First-principles data

Calculations on Rb2BaCaF6 (space group P21) with LDA yield a cell volume per atom of 18.6 Å³ per atom.

Calculations on LaCo₄B₄ (space group P4₂/n) with r²SCAN yield a cell volume per atom of 10.7 Å³ per atom.

Calculations on ordered Ba₀.₇₅Ca₀.₂₅Nd₂PdO₅ (space group Fdd2) (spin polarization neglected) with r²SCAN yield a cell volume per atom of 14.9 Å³ per atom.

Calculations on AuGaO2 (space group P63/mmc) with r2SCAN+rVV10 yield a cell volume per atom of 11.9 Å³ per atom.

With r²SCAN, we obtain for BaErCuS₃ (space group Cmcm) a cell volume per atom of 22.7 Å³ per atom.

With r2SCAN+rVV10, we obtain for HgCd2F6 (space group Immm) a cell volume per atom of 13.2 Å³ per atom.

With r²SCAN, we obtain for CaYPtGe (space group Amm2) a cell volume per atom of 23.2 Å³ per atom.

With r²SCAN, we obtain for Pd₂In₃Sn (space group C2/m) a cell volume per atom of 21.2 Å³ per atom.